Computed values

crystal, space group, functional, remark, result
Ca₃In₂O₆, Pmc2₁, r2SCAN, signs depend on the cell's orientation, piezoelectric stress coefficient (e15) 0.01 C/m²; piezoelectric stress coefficient (e24) -0.09 C/m²; piezoelectric stress coefficient (e31) 0.06 C/m²; piezoelectric stress coefficient (e32) -0.33 C/m²; piezoelectric stress coefficient (e33) -0.98 C/m²
ZrTiMoO₆, Pc, r²SCAN+U and HSE06, signs depend on the cell's orientation, piezoelectric stress coefficient (e31) 0.01 C/m²; piezoelectric stress coefficient (e32) -0.01 C/m²; piezoelectric stress coefficient (e33) 0.10 C/m²; piezoelectric stress coefficient (e35) -0.15 C/m²
KBa₂P₅O₁₅, Pc, r2SCAN, signs depend on the cell's orientation, piezoelectric stress coefficient (e31) 0.09 C/m²; piezoelectric stress coefficient (e32) -0.08 C/m²; piezoelectric stress coefficient (e33) -0.31 C/m²; piezoelectric stress coefficient (e35) -0.02 C/m²
BaAu₂GeSe₂S₂, C2, r²SCAN+rVV10 and r²SCAN, signs depend on the cell's orientation, piezoelectric stress coefficient (e34) -0.07 C/m²; piezoelectric stress coefficient (e36) -0.05 C/m²
MgMnCr₄Se₈, F4̄3m, r²SCAN and HSE06, signs depend on the cell's orientation, piezoelectric stress coefficient (e14) -0.10 C/m²
SnNb2O6, R3m, r2SCAN, signs depend on the cell's orientation, piezoelectric stress coefficient (e15) -2.79 C/m²; piezoelectric stress coefficient (e22) -0.30 C/m²; piezoelectric stress coefficient (e31) 0.27 C/m²; piezoelectric stress coefficient (e33) -3.73 C/m²
CuBO₂, I4̄2d, r2SCAN, signs depend on the cell's orientation, piezoelectric stress coefficient (e14) -0.06 C/m²; piezoelectric stress coefficient (e36) -0.61 C/m²
half-Heusler GdPtSb, -, r²SCAN and HSE06, signs depend on the cell's orientation, piezoelectric stress coefficient (e14) 0.30 C/m²
Cs₄Au₆S₅, P31m, r²SCAN+rVV10 and r²SCAN, signs depend on the cell's orientation, piezoelectric stress coefficient (e11) -0.05 C/m²; piezoelectric stress coefficient (e15) -0.02 C/m²; piezoelectric stress coefficient (e31) -0.08 C/m²; piezoelectric stress coefficient (e33) -0.07 C/m²
GeSi₇, P4̄3m, r2SCAN, signs depend on the cell's orientation, piezoelectric stress coefficient (e14) 0.01 C/m²
CuBS₂, P2₁, r2SCAN, signs depend on the cell's orientation, piezoelectric stress coefficient (e34) -0.54 C/m²; piezoelectric stress coefficient (e36) 0.11 C/m²
Co₂PdRhO₆, R3, r²SCAN+U and HSE06, signs depend on the cell's orientation, piezoelectric stress coefficient (e11) -0.31 C/m²; piezoelectric stress coefficient (e14) -0.11 C/m²; piezoelectric stress coefficient (e15) -0.27 C/m²; piezoelectric stress coefficient (e22) -0.09 C/m²; piezoelectric stress coefficient (e31) -0.26 C/m²; piezoelectric stress coefficient (e33) 0.11 C/m²
MgZnNiTi₃O₉, P3, r²SCAN+U and HSE06, signs depend on the cell's orientation, piezoelectric stress coefficient (e11) -0.13 C/m²; piezoelectric stress coefficient (e14) -0.02 C/m²; piezoelectric stress coefficient (e15) -0.10 C/m²; piezoelectric stress coefficient (e22) -0.01 C/m²; piezoelectric stress coefficient (e31) -0.13 C/m²; piezoelectric stress coefficient (e33) 0.04 C/m²
Bi₂FeAlO₆, R3, r²SCAN+U and HSE06, signs depend on the cell's orientation, piezoelectric stress coefficient (e11) 0.65 C/m²; piezoelectric stress coefficient (e14) 0.18 C/m²; piezoelectric stress coefficient (e15) 3.89 C/m²; piezoelectric stress coefficient (e22) 1.30 C/m²; piezoelectric stress coefficient (e31) 2.74 C/m²; piezoelectric stress coefficient (e33) 3.87 C/m²
bismuth tellurium iodide, P3m1, r²SCAN+rVV10 and r²SCAN, signs depend on the cell's orientation, piezoelectric stress coefficient (e15) 0.10 C/m²; piezoelectric stress coefficient (e22) -0.28 C/m²; piezoelectric stress coefficient (e31) -0.16 C/m²; piezoelectric stress coefficient (e33) -0.25 C/m²
Ag₂SnSiTe₄, Fmm2, r²SCAN+rVV10 and r²SCAN, signs depend on the cell's orientation, piezoelectric stress coefficient (e15) 0.26 C/m²; piezoelectric stress coefficient (e24) 0.27 C/m²; piezoelectric stress coefficient (e31) 0.05 C/m²; piezoelectric stress coefficient (e32) 0.18 C/m²; piezoelectric stress coefficient (e33) 0.04 C/m²
La₄Ge₃S₁₂, R3c, r2SCAN, signs depend on the cell's orientation, piezoelectric stress coefficient (e15) -0.42 C/m²; piezoelectric stress coefficient (e22) -1.10 C/m²; piezoelectric stress coefficient (e31) 0.15 C/m²; piezoelectric stress coefficient (e33) -0.36 C/m²
AgBS2, P21, r2SCAN, signs depend on the cell's orientation, piezoelectric stress coefficient (e34) 0.18 C/m²; piezoelectric stress coefficient (e36) -0.04 C/m²
CaLaFeWO6, P1, r²SCAN+U and HSE06, signs depend on the cell's orientation, piezoelectric stress coefficient (e21) 0.01 C/m²; piezoelectric stress coefficient (e22) 0.02 C/m²; piezoelectric stress coefficient (e23) -0.01 C/m²; piezoelectric stress coefficient (e24) -0.07 C/m²; piezoelectric stress coefficient (e25) -0.02 C/m²; piezoelectric stress coefficient (e26) -0.11 C/m²
In₂(BF₄)F, Cm, r²SCAN+rVV10 and r²SCAN, signs depend on the cell's orientation, piezoelectric stress coefficient (e11) 0.06 C/m²; piezoelectric stress coefficient (e12) -0.01 C/m²; piezoelectric stress coefficient (e13) 0.50 C/m²; piezoelectric stress coefficient (e15) 0.00 C/m²; piezoelectric stress coefficient (e24) 0.22 C/m²; piezoelectric stress coefficient (e26) 0.02 C/m²
Se2S, C2, r²SCAN+rVV10 and r²SCAN, signs depend on the cell's orientation, piezoelectric stress coefficient (e14) 0.09 C/m²; piezoelectric stress coefficient (e16) 0.48 C/m²; piezoelectric stress coefficient (e21) 0.48 C/m²; piezoelectric stress coefficient (e22) -0.04 C/m²; piezoelectric stress coefficient (e23) 0.09 C/m²; piezoelectric stress coefficient (e25) 0.02 C/m²
Bi₄Te₅S, Cm, r²SCAN+rVV10 and r²SCAN, signs depend on the cell's orientation, piezoelectric stress coefficient (e31) -0.09 C/m²; piezoelectric stress coefficient (e32) 0.25 C/m²; piezoelectric stress coefficient (e33) -0.15 C/m²; piezoelectric stress coefficient (e35) -0.17 C/m²
barium triselenide, P4̄2₁m, r²SCAN+rVV10 and r²SCAN, signs depend on the cell's orientation, piezoelectric stress coefficient (e14) -0.16 C/m²; piezoelectric stress coefficient (e36) -0.26 C/m²
Cu₄CdZnSn₂S₈, P4̄2m, r2SCAN, signs depend on the cell's orientation, piezoelectric stress coefficient (e14) 0.27 C/m²; piezoelectric stress coefficient (e36) 0.13 C/m²
MnSnRuO6, P42nm, PBEsol+U, signs depend on the cell's orientation, piezoelectric stress coefficient (e15) -0.17 C/m²; piezoelectric stress coefficient (e31) -0.13 C/m²; piezoelectric stress coefficient (e33) -0.16 C/m²
NaLa₂(CO₃)₃F, P6̄m2, r2SCAN, signs depend on the cell's orientation, piezoelectric stress coefficient (e22) -0.56 C/m²
half-Heusler zirconium nickel stannide, F4̄3m, r2SCAN, signs depend on the cell's orientation, piezoelectric stress coefficient (e14) -0.09 C/m²
cobalt arsenide sulfide, P2₁3, r2SCAN, signs depend on the cell's orientation, piezoelectric stress coefficient (e14) -0.13 C/m²
FeP3O9, Cc, r²SCAN+U and HSE06, signs depend on the cell's orientation, piezoelectric stress coefficient (e11) -0.03 C/m²; piezoelectric stress coefficient (e12) -0.04 C/m²; piezoelectric stress coefficient (e13) -0.01 C/m²; piezoelectric stress coefficient (e15) -0.01 C/m²; piezoelectric stress coefficient (e24) 0.02 C/m²; piezoelectric stress coefficient (e26) 0.00 C/m²
Sr4Sb6O19, I23, r2SCAN, signs depend on the cell's orientation, piezoelectric stress coefficient (e14) -0.30 C/m²
ZnAl2Te3Se, P1, r²SCAN+rVV10 and r²SCAN, signs depend on the cell's orientation, piezoelectric stress coefficient (e31) 0.00 C/m²; piezoelectric stress coefficient (e32) -0.01 C/m²; piezoelectric stress coefficient (e33) 0.01 C/m²; piezoelectric stress coefficient (e34) -0.02 C/m²; piezoelectric stress coefficient (e35) 0.00 C/m²; piezoelectric stress coefficient (e36) 0.08 C/m²
CuGa2AsTe2, I-4m2, r²SCAN+rVV10 and r²SCAN, signs depend on the cell's orientation, piezoelectric stress coefficient (e15) -0.14 C/m²; piezoelectric stress coefficient (e31) -0.14 C/m²